Calculated properties

clean W(110) vs. amorphous SiO₂ with 4.1 OH/nm², initial uptake of HfCl4 with no inhibitor, precursor at 10 Pa by transition-state theory on rev-vdW-DF2//r2SCAN+rVV10 (no better than guessing on published processes) (remark: this method missed its lab check on sticking probabilities; first steps on ideal surfaces, not a film's selectivity; one patch of a glass that a learned potential made; the slab has a lower form; this approach missed its lab check on selectivity; uptake on W(110) may be too high) -> log10 of the uptake rate on W(110) over that on SiO2 (150 °C) 0.1, log10 of the uptake rate on W(110) over that on SiO2 (250 °C) 0.4, log10 of the uptake rate on W(110) over that on SiO2 (350 °C) 1.0